At the LDA level, PdCo3 in P-6m2 (spin-paired calculation) (remark: doubtful: it includes the strain energy of another functional's geometry) shows an energy relative to the ferromagnetic start of 213.5 meV per Co atom. At the r2SCAN level, In4Rh6TiHf in Amm2 ((001) plane strained biaxially by +1%) shows a density of states within about 0.4 eV of the Fermi level of 0.444 states/eV per atom, an energy relative to the unstrained cell of 2.081 meV/atom and a mean in-plane stress, positive in tension of 2.173 GPa. According to SevenNet-0 (machine-learned potential), Mn3VSe6 in R-3 ((0001) plane strained biaxially by +1.6%) has a volume of 21.2 Å³ per atom. At the r2SCAN level, Sc4AsTeSe3 in P-1 (P-1 order with 44% unlike pairs) shows a density of states within about 0.4 eV of the Fermi level of 0.356 states/eV per atom and an energy relative to the Cm order of -8.424 meV/atom.